Simulation summary

1. amorphous InGaZnO4 of low density (5.53 g/cm³), Zn atom (bonded to 4 O; 3.04 Å from the defect) at interstitial H (charge -1; as a hydroxyl; nearest metals Ga at 2.4 Å, In at 2.6 Å, In at 2.8 Å, Ga at 2.8 Å and In at 2.8 Å): r2SCAN (remark: not checked against measurements; a learned potential made the glass; the structure isn't a minimum in HSE06; metals trap two of the electrons, and in HSE06 such forms are almost never as stable as charge +1; includes a lasting rearrangement of the glass; without the cell's charged background, about 0.2 eV higher per unit of positive charge; with the core hole its sign may differ) initial-state Zn 1s core-level shift (CLS) from the mean Zn binding energy in the defect-free film -0.11 eV, initial-state Zn 1s core-level shift (CLS) from the same atom's binding energy in the pristine structure -0.10 eV